| crystal | symmetry | functional | remark | mean atomic volume [Å^3/atom] |
|---|---|---|---|---|
| Co3Rh2NiAl6 | Immm | DFT (PBEsol) | - | 12.0 |
| Ti<sub>2</sub>In<sub>2</sub>P | R-3m | r2SCAN meta-GGA | - | 20.1 |
| NbS<sub>2</sub> | P4<sub>2</sub>/mnm | PET-OMAD-S (machine-learned potential) | - | 19.6 |
| ScTiO | P4/nmm | SevenNet-l3i5 (machine-learned potential) | doubtful: it relaxed to a cell whose proportions differ from the given one's by over 8% | 13.5 |
| SrV<sub>3</sub>O<sub>8</sub> | C2/m | DFT (PBEsol) | - | 14.0 |
| AuBi | Fm-3m | r2SCAN+SOC | - | 25.5 |
| SrAgAuSnS<sub>4</sub> | C2 | DFT (PBEsol) | - | 23.8 |
| YMnAl<sub>3</sub> | Pm-3m | WC | - | 18.4 |
| NbWCl<sub>8</sub> | C2 | rev-vdW-DF2 | - | 23.3 |
| NbPb<sub>2</sub> | Fddd | HSE06 hybrid DFT | - | 23.9 |
| ordered Ga<sub>0.75</sub>Al<sub>0.25</sub>N | R3m | r2SCAN+D4 | - | 11.0 |
| RbNaCuP | P21/m | DFT (PBEsol) | - | 25.3 |